Computed values

compound  case  functional  remark  transition level above valence band of amorphous Si3N4 (+1/-1) [eV]
extra H atom at an interstitial site near the amorphous Al2O3/amorphous Si3N4 interface  4.6 Å into the amorphous Al2O3 from interface 1, bonded to 1 O at charge +1, bonded to 1 Al at charge -1  HISS  one site in one model; its depth differs with its charge; the same calculation in HSE06 missed its lab check  1.72